Q: What does PBEsol give for GdTeSe2O [P4/nmm] (+3.6% shear strain between [100] and [001])?
A: The calculated VBM–CBM gap is 0.0 eV.

Task: estimate the LDA result for hexagonal YZnGa [P6₃mc, No. 186] (at 8 GPa).
Answer: calculated VBM–CBM gap 0.0 eV

Task: estimate the revPBE0 result for rhombohedral PbSnTe₂ [R3m, No. 160].
Answer: calculated VBM–CBM gap 1.4 eV

Task: estimate the DD-PBE0 result for rhombohedral SrAlInSnO₆ [R3, No. 146].
Answer: calculated VBM–CBM gap 4.5 eV